Calculated properties

We ran HSE06 on monoclinic Sc2TlInSe4 (P2/m, no. 10) and found that its excess enthalpy over a mechanical mixture of R-3m ScInSe2 and R-3m ScTlSe2 is 0.713 meV per atom.